First-principles data

With DFT-PBEsol, we obtain for monoclinic Cu3In2ScO6 (space group C2/m, #12) (remark: doubtful) a mean electronic relative permittivity of 5.720 and a long-wavelength refractive index (mean over directions) of 2.392.
Calculations on orthorhombic NbZrTa2Si2 (space group Fmm2, #42) with PBEsol+DMFT yield a largest lasting moment of a d shell in the paramagnet of 0.102 μB, a largest instantaneous moment of a d shell of 1.737 μB and a mass enhancement of the quasiparticles of 1.031.
Calculations on monoclinic Rb5K3S4 (space group Pm, #6) with DFT-r2SCAN yield a density of 2.776 g/cm³, a mean distance to the nearest neighbour of 3.224 Å, a lattice constant a of 8.186 Å, a lattice constant b of 5.042 Å, a lattice constant c of 9.753 Å and a β of the conventional cell of 90.40 °.
Calculations on tetragonal ZnSiN2 (zinc silicon nitride) (space group I-42d, #122) ((110)-plane biaxial strain: -1%) with GAM yield a mean electronic relative permittivity of 4.826 and a long-wavelength refractive index (mean over directions) of 2.197. As measured, ZnSiN2 (Pna21) has a refractive index of 2.18 (film, at 676.4 nm, in the basal plane, TM guided mode, assumed to be n_y).
With DFT-HSE06, we obtain for RuCu8 (space group I4/mmm) (on the lattice of RuNi8) a density of states within about 0.2 eV of the Fermi level of 0.441 states/eV per atom.
Calculations on tetragonal Zr2InAl (space group P4/mmm, #123) ((100)-plane biaxial strain: +0.5%) with DFT-PBEsol yield a density of states within about 0.2 eV of the Fermi level of 0.690 states/eV per atom, a mean Fermi velocity of 4.024 10⁵ m/s, an energy relative to the unstrained cell of 0.588 meV/atom and a mean in-plane stress, positive in tension of 0.961 GPa.
With DFT-r2SCAN, we obtain for trigonal Rb2LiIrBr6 (space group P-3m1, #164) ((11-20)-plane biaxial strain: +2.4%) an energy relative to the unstrained cell of 2.758 meV/atom and a mean in-plane stress, positive in tension of 0.568 GPa.
With PBEsol+D3, we obtain for B3As2Sb (space group I-4m2) (+6.75% shear strain between [001] and [110]) a calculated band gap of 0.36 eV.